interface between Zr$_{0.9}$La$_{0.1}$O$_{1.95}$ and GaN | dielectric-dependent PBE0 (remark: a learned potential made the glass) | calculated insulator gap: 5.564 eV